Calculations on the gas-phase dissociative ionization e⁻ + BBr3(py) → BBr2(py) + Br⁺ + 2 e⁻ (py: pyridine) with ωB97M-V//ωB97X-D3(BJ) (remark: not checked against measurements) yield a thermodynamic threshold energy at 0 K of 14.65 eV.
Calculations on an O vacancy with added N near the interface of amorphous Al2O3 on bixbyite In2O3(001) (2.4 Å into the bixbyite In2O3 from interface 1) with HISS (remark: one site in one model; shallow levels aren't counted) yield an equilibrium charge state (EF at the VBM of bixbyite-phase In2O3) of 3 e and a most stable charge state for EF at the bixbyite In2O3 CBM of -1 e.